Calculated properties

Ca3Si4 in P63/m by r2SCAN meta-GGA => elastic constant (C11) 125 GPa, elastic constant (C12) 35.6 GPa, elastic constant (C13) 24.8 GPa, elastic constant (C33) 127 GPa, elastic constant (C44) 39.8 GPa
AcMnGeO5 in C2/c by r²SCAN+U => field gradient Vzz (Ge) 4.99 ×10²¹ V/m², field gradient's asymmetry (Ge) 0.41, quadrupole coupling size (Ge) 23.6 MHz, highest NQR line (Ge) 3.89 MHz
Pb2CdS3 in Imm2 by r²SCAN+rVV10 => theoretical least direct gap 1.27 eV, theoretical band gap with spin-orbit coupling 0.58 eV
ordered BaMg0.5Zn1.5Ga2 in P-4m2 by r2SCAN meta-GGA => shear modulus 32.9 GPa, Young's modulus 80.7 GPa, Poisson ratio 0.23, density 5.63 g/cm³, hydrostatic bulk modulus 49.2 GPa, universal anisotropy index 0.35
ordered PrOI0.5Br0.5 in P4mm by r²SCAN+rVV10 => nearest neighbours (Pr–O) 2.36 Å, nearest neighbours (Pr–Br) 3.27 Å, nearest neighbours (Pr–I) 3.45 Å
C9H8MgN2O6 in Cc by r²SCAN+rVV10 => field gradient Vzz (Mg) 0.56 ×10²¹ V/m², field gradient's asymmetry (Mg) 0.39, quadrupole coupling size (Mg) 2.68 MHz, highest NQR line (Mg) 0.780 MHz
Pt2AgAu in P4mm by HSE06 hybrid DFT => theoretical band gap 0.00 eV
Pd4SbTe in Cmc21 by r2SCAN meta-GGA => unscreened plasma energy of free electrons 3.28 eV, least unscreened plasma energy over polarisations 2.11 eV, lowest plasmon 13.25 eV, plasmonic quality −ε1/ε2 at 633 nm 0.41, sunlight absorbed by an opaque piece 39 %, daylight through a 10 nm film 32 %